DFT results

Compound; Case; Method; Remark; log10 of the uptake rate on TiSi₂(001) over that on SiO₂ at 250 °C
bare C54-TiSi2(001) versus amorphous SiO2 with 4.1 OH per nm²; "initial uptake of MoCl5 after the inhibitor acetylacetone (enol) (100 Pa; a full layer wherever it stays), precursor at 10 Pa"; transition-state theory on rev-vdW-DF2//r2SCAN+rVV10 (no better than guessing on published processes); "this method missed its lab check on sticking probabilities; first steps on ideal surfaces, not a film's selectivity; one patch of a glass that a learned potential made; the slab has a lower form; this approach missed its lab check on selectivity; uptake on SiO2 may be too low; uptake on TiSi2(001) may be too high"; 2.0